zinc-blende SiC, manganese substitutional on carbon, q = +2, spin moment 3 μB, Mn relaxed off-site into an interstitial-vacancy-like configuration, defect density 1e20 cm⁻³, without phonon-carrier scattering by PBEsol (partly with r²SCAN force constants) + T-matrix and Boltzmann transport (remark: the same calculation in r2SCAN missed its lab check on dopants that give free carriers; leaves out scattering by the defect's spin or reorientation; from a small supercell, whose images affect the defect strongly) → mean phonon-defect scattering rate from the mass change alone (2 THz) 0.20 ns⁻¹, mean phonon-defect scattering rate from the mass change alone (3 THz) 1.2 ns⁻¹, mean phonon-defect scattering rate from the mass change alone (4 THz) 5.5 ns⁻¹, mean phonon-defect scattering rate from the mass change alone (6 THz) 77 ns⁻¹, mean phonon-defect scattering rate from the mass change alone (8 THz) 93 ns⁻¹, mean phonon-defect scattering rate from the mass change alone (12 THz) 47 ns⁻¹
cubic diamond (carbon), substitutional Ce (CeC), +2 charge state, 1 × 10²⁰ defects per cm³, excluding phonon scattering by free carriers by PBEsol (partly with r²SCAN force constants) + T-matrix and Boltzmann transport (remark: the same calculation in r2SCAN missed its lab check on dopants that give free carriers; from a small supercell, whose images affect the defect strongly) → mean phonon-defect scattering rate from the mass change alone (4 THz) 11 ns⁻¹, mean phonon-defect scattering rate from the mass change alone (6 THz) 390 ns⁻¹, mean phonon-defect scattering rate from the mass change alone (8 THz) 490 ns⁻¹, mean phonon-defect scattering rate from the mass change alone (12 THz) 85 ns⁻¹, mean phonon-defect scattering rate from the mass change alone (16 THz) 57 ns⁻¹, mean phonon-defect scattering rate from the mass change alone (24 THz) 80 ns⁻¹
zincblende gallium arsenide [F-43m], Zr on the Ga site (ZrGa), +1 charge state, 1 × 10²⁰ defects per cm³, excluding phonon scattering by free carriers by HSE06 (partly with r²SCAN force constants) + T-matrix and Boltzmann transport (remark: the same calculation in r2SCAN missed its lab check on dopants that give free carriers; from a small supercell, whose images affect the defect strongly) → mean phonon-defect scattering rate from the mass change alone (0.5 THz) 0.0010 ns⁻¹, mean phonon-defect scattering rate from the mass change alone (1 THz) 0.021 ns⁻¹, mean phonon-defect scattering rate from the mass change alone (1.5 THz) 0.18 ns⁻¹, mean phonon-defect scattering rate from the mass change alone (2 THz) 1.8 ns⁻¹, mean phonon-defect scattering rate from the mass change alone (3 THz) 3.1 ns⁻¹, mean phonon-defect scattering rate from the mass change alone (4 THz) 0.51 ns⁻¹
α-gallium oxide, Si on the Ga site (SiGa), +1 charge state, 1 × 10²⁰ defects per cm³, excluding phonon scattering by free carriers by HSE06 (partly with r²SCAN force constants) + T-matrix and Boltzmann transport (remark: the same calculation in r2SCAN missed its lab check on dopants that give free carriers) → mean phonon-defect scattering rate from the mass change alone (1.5 THz) 0.084 ns⁻¹, mean phonon-defect scattering rate from the mass change alone (2 THz) 0.28 ns⁻¹, mean phonon-defect scattering rate from the mass change alone (3 THz) 1.6 ns⁻¹, mean phonon-defect scattering rate from the mass change alone (4 THz) 7.8 ns⁻¹, mean phonon-defect scattering rate from the mass change alone (6 THz) 32 ns⁻¹, mean phonon-defect scattering rate from the mass change alone (8 THz) 41 ns⁻¹